* (112̄0)-oriented Cd₂HgS₂Te surface [P3m1], thickness t = 8.6 Å: GGA-PBEsol surface energy γ 0.2 J/m2
* (001)-oriented rutile-type ZrO₂ surface, thickness t = 4.9 Å: GGA-PBEsol theoretical bandgap 2.5 eV; vs observed: bulk ZrO2 (phase not stated): band gap 5.7 eV (approximate)
* Li4SiGeO6 [Cm], (010) surface, 4.7 Å film: HSE06@PBE theoretical bandgap 5.8 eV
* MnZnS₂ [P4/mmm]: r²SCAN (remark: doubtful: it includes the strain energy of another functional's geometry) heat of formation -0.8 eV atom⁻¹
* GaVC2 [R3m], (11-20) surface, 6.5 Å film: GGA-PBEsol CBM depth below vacuum 3.9 eV
* cubic V₃Si, Hf_{V} defect, 1 of 24 replaced: r²SCAN energy of substitution 1.1 eV
* (100)-oriented PtCu₂ surface [C2/m], thickness t = 15.8 Å: GGA-PBE WF 4.9 eV
* (001)-oriented HfZr₂N₃ surface [I4/mmm], thickness t = 6.9 Å: SevenNet-l3i5 (machine-learned potential) surface energy γ 1.3 J/m2
* MoAg [P21/m], (010) surface, 6.1 Å film: GGA-PBEsol surface energy γ 2.2 J/m2
* Mo, Au_{Mo} defect, 1 of 32 replaced: GGA-PBE unit-cell edge length a 3.167 Å, ⟨d⟩ from the doped site to its 8 NNs 2.816 Å, relative change in volume per atom 0.365 %
* Bi₂Te₃ [R3̄m], 2D sheet, 2 layers thick: vdW-DF-cx electron band mass 0.09 m_e
* (0001)-oriented Ti surface [P6/mmm], thickness t = 13.0 Å: GGA-PBEsol DOS within ~0.2 eV of EF 1.277 states/eV per atom
* Fe3Ni2, (001) film, about 13 Å thick ({100} on the underlying tetragonal axes): GGA-PBE DOS within ~0.2 eV of EF 0.921 states/eV per atom, degree of spin polarisation around EF -51.20 %, maximum site-projected spin moment 2.604 Bohr magnetons
* (110)-oriented TaRuNiAl surface [P4mm], thickness t = 6.4 Å: GGA-PBEsol DOS within ~0.2 eV of EF 0.845 states/eV per atom
* (112̄0)-oriented Li₂FCl surface [P3m1], thickness t = 14.2 Å: r2SCAN0+D4 CBM depth below vacuum 1.0 eV
* Tl₂O [R3̄m], 2D sheet, 1-layer-thick film: rev-vdW-DF2 E_vac − E_VBM 5.0 eV